First-principles data

PtAl3 (space group P4/mmm) / DFT (PBE) / electronic DOS in a window of about ±0.2 eV centered on the Fermi energy 0.331 states/eV per atom
orthorhombic Mo₃Ir (space group Pmm2) / DFT (PBEsol) / electronic DOS in a window of about ±0.2 eV centered on the Fermi energy 1.042 states/eV per atom / average v_F 3.605 10⁵ m/s
monoclinic TaW₂Mo₃ (space group Pm), +1.5% uniaxial strain along [100] / DFT (PBEsol) / electronic DOS in a window of about ±0.2 eV centered on the Fermi energy 0.446 states/eV per atom / E_strain 3.121 meV per atom / tension-positive uniaxial stress 4.250 GPa
tetragonal HfRuWN₃ (space group I4mm) / DFT (PBEsol) / electronic DOS in a window of about ±0.2 eV centered on the Fermi energy 0.517 states/eV per atom
TaMo2CrN4 (space group P3m1), at 6 GPa / r2SCAN meta-GGA (remark: doubtful) / electronic DOS in a window of about ±0.2 eV centered on the Fermi energy 0.387 states/eV per atom
monoclinic Ag₃Cu₃Sn₂ (space group Pm), +3% biaxial strain in the (001) plane / DFT (PBEsol) / electronic DOS in a window of about ±0.2 eV centered on the Fermi energy 0.297 states/eV per atom / direction-averaged in-plane stress σ_ip (positive for tension) 4.579 GPa
orthorhombic Ga₂AsCl (space group Pmn2₁), +1.12% shear strain between [001] and [010] / rev-vdW-DF2 / electronic DOS in a window of about ±0.2 eV centered on the Fermi energy 0.054 states/eV per atom
Ga3AsBi2 (space group Imm2), on the lattice of Ga3AsSb2 / DFT (PBEsol) (remark: doubtful) / electronic DOS in a window of about ±0.2 eV centered on the Fermi energy 0.047 states/eV per atom